Calculated properties

ωB97X-D3(BJ) run on gaseous C2H3Cl, name: chloroethylene finished: Hirshfeld group charge of CH2 = 0.02 e, Hirshfeld group charge of CH = 0.01 e, Hirshfeld atomic charge of Cl = -0.03 e